{"compound": "exchange reaction WH2F4(g) + AlH3(g) → WH3F3(g) + AlH2F(g)", "method": "transition-state theory with Eckart tunneling on ωB97M-V//ωB97X-D3(BJ)", "remark": "not checked against measurements; in ωB97M-V at 300 °C it's limited by collisions, so only an upper bound; part of the path wasn't followed, so the barrier may be higher; overstated, as the saddle lies below the reactants; the pair may be trapped as a complex", "log10 of the fraction of collisions leading to reaction at 100 °C (high-pressure limit)": 0.0, "log10 of the fraction of collisions leading to reaction at 200 °C (high-pressure limit)": 0.0, "log10 of the fraction of collisions leading to reaction at 300 °C (high-pressure limit)": -0.1, "log10 of the fraction of collisions leading to reaction at 400 °C (high-pressure limit)": -0.5}
{"compound": "the gas-phase abstraction Sc(Me-amd)Cp2 + CH3 → Sc(CH3NC(CH3)NCH2)Cp2 + CH4", "system": "Me-amd: N,N'-dimethylacetamidinate", "method": "transition-state theory with Eckart tunneling on ωB97M-V//ωB97X-D3(BJ)", "remark": "not checked against measurements", "log10 of the fraction of collisions leading to reaction at 100 °C (high-pressure limit)": -8.7, "log10 of the fraction of collisions leading to reaction at 200 °C (high-pressure limit)": -8.0, "log10 of the fraction of collisions leading to reaction at 300 °C (high-pressure limit)": -7.5, "log10 of the fraction of collisions leading to reaction at 400 °C (high-pressure limit)": -7.1}
{"compound": "the gas-phase protolysis Pt(CH3)2(cod) + H2O2 → Pt(CH3)(OOH)(cod) + CH4", "system": "cod: 1,5-cyclooctadiene", "method": "transition-state theory with Eckart tunneling on ωB97M-V//ωB97X-D3(BJ)", "remark": "this method missed its lab check on rates", "log10 of the fraction of collisions leading to reaction at 100 °C (high-pressure limit)": -20.3, "log10 of the fraction of collisions leading to reaction at 200 °C (high-pressure limit)": -17.3, "log10 of the fraction of collisions leading to reaction at 300 °C (high-pressure limit)": -15.2, "log10 of the fraction of collisions leading to reaction at 400 °C (high-pressure limit)": -13.7}
{"compound": "gas-phase proton-transfer reaction SiH3CH3 + H2 → SiH4 + CH4", "method": "transition-state theory with Eckart tunneling on ωB97M-V//ωB97X-D3(BJ)", "remark": "this method missed its lab check on rates", "log10 of the fraction of collisions leading to reaction at 100 °C (high-pressure limit)": -44.7, "log10 of the fraction of collisions leading to reaction at 200 °C (high-pressure limit)": -36.4, "log10 of the fraction of collisions leading to reaction at 300 °C (high-pressure limit)": -30.7, "log10 of the fraction of collisions leading to reaction at 400 °C (high-pressure limit)": -26.6}
{"compound": "the gas-phase ligand exchange Co(acac)2 + Si2H6 → CoH(acac) + CH3C(O)CHC(CH3)OSiH2SiH3", "system": "acac: acetylacetonate", "method": "transition-state theory with Eckart tunneling on ωB97M-V//ωB97X-D3(BJ)", "remark": "not checked against measurements", "log10 of the fraction of collisions leading to reaction at 100 °C (high-pressure limit)": -19.3, "log10 of the fraction of collisions leading to reaction at 200 °C (high-pressure limit)": -14.8, "log10 of the fraction of collisions leading to reaction at 300 °C (high-pressure limit)": -12.5, "log10 of the fraction of collisions leading to reaction at 400 °C (high-pressure limit)": -11.3}
{"compound": "gas-phase protolysis Nb((CH3)3CN)(N(CH3)2)3 + CH3OH → Nb((CH3)3CN)(N(CH3)2)2(CH3O) + HN(CH3)2", "method": "transition-state theory with Eckart tunneling on ωB97M-V//ωB97X-D3(BJ)", "remark": "this method missed its lab check on rates; overstated, as the saddle lies below the reactants", "log10 of the fraction of collisions leading to reaction at 100 °C (high-pressure limit)": -2.7, "log10 of the fraction of collisions leading to reaction at 200 °C (high-pressure limit)": -3.3, "log10 of the fraction of collisions leading to reaction at 300 °C (high-pressure limit)": -3.7, "log10 of the fraction of collisions leading to reaction at 400 °C (high-pressure limit)": -4.0}
{"compound": "the gas-phase abstraction HfF4 + SiCl3 → HfF3 + SiCl3F", "method": "transition-state theory with Eckart tunneling on ωB97M-V//ωB97X-D3(BJ)", "remark": "not checked against measurements; part of the path wasn't followed, so the barrier may be higher; strong spin-orbit coupling is left out", "log10 of the fraction of collisions leading to reaction at 100 °C (high-pressure limit)": -6.9, "log10 of the fraction of collisions leading to reaction at 200 °C (high-pressure limit)": -6.6, "log10 of the fraction of collisions leading to reaction at 300 °C (high-pressure limit)": -6.3, "log10 of the fraction of collisions leading to reaction at 400 °C (high-pressure limit)": -6.1}
{"compound": "gas-phase protolysis MoO2(acac)2 + HCOOH → MoO2(HCOO)(acac) + Hacac", "system": "Hacac: acetylacetone (enol), acac: acetylacetonate", "method": "transition-state theory with Eckart tunneling on ωB97M-V//ωB97X-D3(BJ)", "remark": "this method missed its lab check on rates; overstated, as the saddle lies below the reactants", "log10 of the fraction of collisions leading to reaction at 100 °C (high-pressure limit)": -4.8, "log10 of the fraction of collisions leading to reaction at 200 °C (high-pressure limit)": -5.0, "log10 of the fraction of collisions leading to reaction at 300 °C (high-pressure limit)": -5.1, "log10 of the fraction of collisions leading to reaction at 400 °C (high-pressure limit)": -5.2}
{"compound": "exchange reaction IrCl(CO)3(g) + SiH(CH3)3(g) → IrH(CO)3(g) + SiCl(CH3)3(g)", "method": "transition-state theory with Eckart tunneling on ωB97M-V//ωB97X-D3(BJ)", "remark": "not checked against measurements", "log10 of the fraction of collisions leading to reaction at 100 °C (high-pressure limit)": -10.3, "log10 of the fraction of collisions leading to reaction at 200 °C (high-pressure limit)": -9.5, "log10 of the fraction of collisions leading to reaction at 300 °C (high-pressure limit)": -8.9, "log10 of the fraction of collisions leading to reaction at 400 °C (high-pressure limit)": -8.5}
{"compound": "gas-phase proton-transfer reaction TaBr2Cl3 + HCl → TaBrCl4 + HBr", "method": "transition-state theory with Eckart tunneling on ωB97M-V//ωB97X-D3(BJ)", "remark": "this method missed its lab check on rates", "log10 of the fraction of collisions leading to reaction at 100 °C (high-pressure limit)": -7.0, "log10 of the fraction of collisions leading to reaction at 200 °C (high-pressure limit)": -6.4, "log10 of the fraction of collisions leading to reaction at 300 °C (high-pressure limit)": -6.0, "log10 of the fraction of collisions leading to reaction at 400 °C (high-pressure limit)": -5.7}
{"compound": "gas-phase proton-transfer reaction In(CH3)F2 + HF → InF3 + CH4", "method": "transition-state theory with Eckart tunneling on ωB97M-V//ωB97X-D3(BJ)", "remark": "this method missed its lab check on rates", "log10 of the fraction of collisions leading to reaction at 100 °C (high-pressure limit)": -12.1, "log10 of the fraction of collisions leading to reaction at 200 °C (high-pressure limit)": -10.5, "log10 of the fraction of collisions leading to reaction at 300 °C (high-pressure limit)": -9.4, "log10 of the fraction of collisions leading to reaction at 400 °C (high-pressure limit)": -8.5}
{"compound": "gas-phase abstraction Rh(MeCp)(chd) + CH3 → Rh(cyclo[C(CH2)CHCHCHCH])(chd) + CH4", "system": "chd: 1,3-cyclohexadiene", "method": "transition-state theory with Eckart tunneling on ωB97M-V//ωB97X-D3(BJ)", "remark": "not checked against measurements", "log10 of the fraction of collisions leading to reaction at 100 °C (high-pressure limit)": -9.8, "log10 of the fraction of collisions leading to reaction at 200 °C (high-pressure limit)": -8.8, "log10 of the fraction of collisions leading to reaction at 300 °C (high-pressure limit)": -8.0, "log10 of the fraction of collisions leading to reaction at 400 °C (high-pressure limit)": -7.5}
{"compound": "gas-phase proton-transfer reaction In(CH3)3 + H2O2 → In(CH3)2(OOH) + CH4", "method": "transition-state theory with Eckart tunneling on ωB97M-V//ωB97X-D3(BJ)", "remark": "this method missed its lab check on rates", "log10 of the fraction of collisions leading to reaction at 100 °C (high-pressure limit)": -8.8, "log10 of the fraction of collisions leading to reaction at 200 °C (high-pressure limit)": -8.0, "log10 of the fraction of collisions leading to reaction at 300 °C (high-pressure limit)": -7.5, "log10 of the fraction of collisions leading to reaction at 400 °C (high-pressure limit)": -7.0}
{"compound": "the gas-phase protolysis PtF6 + CH3CH2OH → Pt(CH3CH2O)F5 + HF", "method": "transition-state theory with Eckart tunneling on ωB97M-V//ωB97X-D3(BJ)", "remark": "this method missed its lab check on rates; in ωB97M-V at 300 °C it's limited by collisions, so only an upper bound; overstated, as the saddle lies below the reactants; strong spin-orbit coupling is left out", "log10 of the fraction of collisions leading to reaction at 100 °C (high-pressure limit)": 0.0, "log10 of the fraction of collisions leading to reaction at 200 °C (high-pressure limit)": 0.0, "log10 of the fraction of collisions leading to reaction at 300 °C (high-pressure limit)": 0.0, "log10 of the fraction of collisions leading to reaction at 400 °C (high-pressure limit)": 0.0}
{"compound": "the gas-phase protolysis SiI(CH3)3 + HI → SiI2(CH3)2 + CH4", "method": "transition-state theory with Eckart tunneling on ωB97M-V//ωB97X-D3(BJ)", "remark": "this method missed its lab check on rates", "log10 of the fraction of collisions leading to reaction at 100 °C (high-pressure limit)": -25.7, "log10 of the fraction of collisions leading to reaction at 200 °C (high-pressure limit)": -21.2, "log10 of the fraction of collisions leading to reaction at 300 °C (high-pressure limit)": -18.2, "log10 of the fraction of collisions leading to reaction at 400 °C (high-pressure limit)": -16.1}
{"compound": "exchange reaction MoCl4(g) + GeH4(g) → MoHCl3(g) + GeH3Cl(g)", "method": "transition-state theory with Eckart tunneling on ωB97M-V//ωB97X-D3(BJ)", "remark": "not checked against measurements", "log10 of the fraction of collisions leading to reaction at 100 °C (high-pressure limit)": -18.6, "log10 of the fraction of collisions leading to reaction at 200 °C (high-pressure limit)": -15.4, "log10 of the fraction of collisions leading to reaction at 300 °C (high-pressure limit)": -13.3, "log10 of the fraction of collisions leading to reaction at 400 °C (high-pressure limit)": -11.8}
{"compound": "gas-phase ligand metathesis Rh(hfac)(CO)2 + AlCl3 → RhCl(CO)2 + Al(hfac)Cl2", "system": "hfac: hexafluoroacetylacetonate", "method": "transition-state theory with Eckart tunneling on ωB97M-V//ωB97X-D3(BJ)", "remark": "not checked against measurements; in ωB97M-V at 300 °C it's limited by collisions, so only an upper bound; overstated, as the saddle lies below the reactants; the pair may be trapped as a complex", "log10 of the fraction of collisions leading to reaction at 100 °C (high-pressure limit)": 0.0, "log10 of the fraction of collisions leading to reaction at 200 °C (high-pressure limit)": 0.0, "log10 of the fraction of collisions leading to reaction at 300 °C (high-pressure limit)": -0.1, "log10 of the fraction of collisions leading to reaction at 400 °C (high-pressure limit)": -0.5}
{"compound": "the gas-phase abstraction Ni(dmap)2 + CH3 → Ni(CH3N(CH3)CHCH(CH3)O)(dmap) + CH4", "system": "dmap: 1-dimethylamino-2-propoxide", "method": "transition-state theory with Eckart tunneling on ωB97M-V//ωB97X-D3(BJ)", "remark": "not checked against measurements", "log10 of the fraction of collisions leading to reaction at 100 °C (high-pressure limit)": -9.4, "log10 of the fraction of collisions leading to reaction at 200 °C (high-pressure limit)": -8.4, "log10 of the fraction of collisions leading to reaction at 300 °C (high-pressure limit)": -7.7, "log10 of the fraction of collisions leading to reaction at 400 °C (high-pressure limit)": -7.1}
{"compound": "reaction NbBr5(g) + SiH2Cl2(g) → Nb(SiHCl2)Br4(g) + HBr(g)", "method": "transition-state theory with Eckart tunneling on ωB97M-V//ωB97X-D3(BJ)", "remark": "not checked against measurements", "log10 of the fraction of collisions leading to reaction at 100 °C (high-pressure limit)": -22.6, "log10 of the fraction of collisions leading to reaction at 200 °C (high-pressure limit)": -19.0, "log10 of the fraction of collisions leading to reaction at 300 °C (high-pressure limit)": -16.7, "log10 of the fraction of collisions leading to reaction at 400 °C (high-pressure limit)": -15.0}